With r2SCAN meta-GGA, we obtain for Ru on Au's site at the intrinsic stacking fault on (111) in Au (Fm-3m) (remark: not checked against measurements) a segregation energy at the site closest to the fault plane (negative = bound) of 0.130 eV and a segregation energy at the lowest-energy site near the fault (negative = bound) of 0.010 eV.
With r²SCAN on HSE06 geometries, we obtain for a nearest-neighbor As<sub>N</sub>–Vac<sub>Ga</sub> pair in gallium mononitride (GaN) (charge -2, spin 1/2, about Cs symmetry, nucleus: Ga with 3 N at 1.94 to 1.97 Å and 1 As at 2.37 Å, 2.37 Å from the atom with the most spin) (remark: the isotropic part lacks core polarization; in a test radical the isotropic part was over 25% off the all-electron value) an isotropic hf interaction constant a of ⁶⁹Ga of 71.0 MHz and an anisotropic part (A∥ − a<sub>iso</sub>)/2 of the ⁶⁹Ga hyperfine interaction of 9.79 MHz.